Calculated properties

freestanding (100)-oriented HfO2 thin film 6 cation layers thick, cut from the ferroelectric orthorhombic Pca2_1 phase, polar axis along c, 1×2 supercell, clean surfaces, 2 Al substituting for Hf in the second cation layer, 1 O vacancy, both per 51 Å² supercell by r2SCAN+rVV10 (remark: not checked against measurements; the doped film is only metastable) => Al solution energy referenced to α-Al2O3 and m-HfO2 0.812 eV per Al, ΔE_vac(doped) − ΔE_vac(undoped) with ΔE_vac taken as dopant-side face minus far face -0.08 eV
α-Al2O3 in #167, point defect Ni_{i} by r²SCAN (remark: a lower state may be missing) => N_unpaired (q = +4) 0.0, N_unpaired (q = +3) 1, N_unpaired (q = +2) 2, N_unpaired (q = +1) 1, N_unpaired (q = 0) 0.0, N_unpaired (q = -2) 0.0
H-covered InN(0001)-(2×2) surface with N adatoms, reaction H* + H* → H2(g) (recombinative desorption) at an adatom and the nearest rest atom (N-H and In-H), 1.30 nm² supercell by transition-state theory on RPBE//r2SCAN+rVV10 (remark: r2SCAN+rVV10 missed its lab check on barriers) => log10 of the rate constant in s⁻¹ at 400 °C -4.7, log10 of the rate constant in s⁻¹ at 550 °C -1.3, log10 of the rate constant in s⁻¹ at 700 °C 1.0
amorphous indium gallium zinc oxide with an atomic ratio of In:Ga:Zn = 3:1:2, O atom (bonded to 1 In, 1 Ga and 1 Zn; 3.91 Å from the defect) at interstitial H (charge -1; as H on metal; nearest metals In at 1.8 Å, Zn at 1.8 Å, In at 2.8 Å, Zn at 2.8 Å and Zn at 3.0 Å) by r²SCAN (remark: such values missed their lab check; a learned potential made the glass; usually not the lowest form at this charge; includes a lasting rearrangement of the glass) => nuclear quadrupole coupling constant C_Q of ¹⁷O 4.33 MHz, quadrupolar asymmetry parameter η_Q 0.28